Calculated properties

## SiGe (space group P6₃mc, No. 186)
HSE06 hybrid DFT results
calculated band gap E_g: 1.20 eV
lab value: Si0.5Ge0.5 (alloy, amorphous): optical gap 1.43 eV (film, hydrogenated a-Si,Ge:H, about 50 at.% Ge, magnetron sputtered, Tauc plot)

## MgCdZn₄Se₆ (space group P3m1, No. 156), -2.25% [11̄00] uniaxial strain, lateral dimensions fixed
r2SCANh results
calculated band gap E_g: 2.04 eV

## C₂H₆Se₆ (space group P2₁/c, No. 14), at 6 GPa
PBEsol+D3(BJ) results
calculated band gap E_g: 0.00 eV

## Ba₂HfOS₃ (space group Immm, No. 71), (001) biaxial strain, ε = +0.5%
GW (G0W0 from r2SCAN) results
calculated band gap E_g: 3.11 eV

## Mn2Co2PtNi3 (space group C2/m)
HSE06 hybrid DFT results
remark: not the ground state
calculated band gap E_g: 0.00 eV

## Al5InP2As4 (space group P3m1), -1% uniaxial strain along [1-100]
GGA-PBEsol results
calculated band gap E_g: 0.57 eV

## Ca4N2Se (space group Cmcm)
r2SCAN meta-GGA results
calculated band gap E_g: 1.22 eV

## SrLiAs (space group P6₃/mmc, No. 194)
DFT-LDA results
calculated band gap E_g: 1.15 eV

## La₂CuP₂O (space group C2/m, No. 12), (001) biaxial strain, ε = -0.5%
WC results
calculated band gap E_g: 0.00 eV

## AlSr₂NbO₆ (space group P4/mmm, No. 123), ordering with P4/mmm symmetry, 67% of pairs unlike
GGA-PBEsol results
calculated band gap E_g: 2.28 eV

## Ir₂NiSi₂ (space group P3m1, No. 156)
PBEsol+DMFT results
calculated band gap E_g: 0.00 eV

## ZnSnO₂ (space group Imma, No. 74)
GW (G0W0 from HSE06) results
calculated band gap E_g: 2.83 eV

## α-tetrathiafulvalene (C₆H₄S₄) (space group P2₁/c, No. 14), (001) biaxial strain, ε = +1.5%
rVV10 results
calculated band gap E_g: 1.30 eV

## RbKOsO₂F₄ (space group Cm, No. 8), at 4 GPa
HSEsol results
calculated band gap E_g: 3.12 eV

## stibnite Sb₂S₃ (space group Pnma, No. 62), [001]–[010] shear strain: +0.75%
r2SCAN+rVV10 results
calculated band gap E_g: 1.47 eV
lab value: unstrained Sb2S3 (Pnma): band gap 1.78 eV (direct)

## MgAg2F12 (space group P-4m2)
HSE06@PBE results
calculated band gap E_g: 2.65 eV